HSE06 hybrid DFT run on BeCd5S4Te2 (space group P3m1, #156) finished: conduction-band effective mass = 0.16 m₀
rev-vdW-DF2 run on C2HgN2 (space group I-42d), at 6 GPa finished: conduction-band effective mass = 1.01 m₀